First-principles data

When the Mn + Os system (two neutral atoms in free space) (energies in the center-of-mass system, classical scattering by the repulsive branch of the lowest state identified) is calculated with scalar-relativistic PBE0 (remark: not checked against measurements), the momentum-transfer cross section (at 100 eV) is 3.91 Å², the momentum-transfer cross section (at 300 eV) is 2.62 Å², the momentum-transfer cross section (at 1000 eV) is 1.54 Å² and the momentum-transfer cross section (at 3000 eV) is 0.856 Å².

When the Br + Xe system (two neutral atoms in free space) (energies in the center-of-mass system, classical scattering by the repulsive branch of the lowest state identified) is calculated with scalar-relativistic CCSD(T) (remark: not checked against measurements), the momentum-transfer cross section (at 100 eV) is 5.60 Å² and the momentum-transfer cross section (at 300 eV) is 3.40 Å².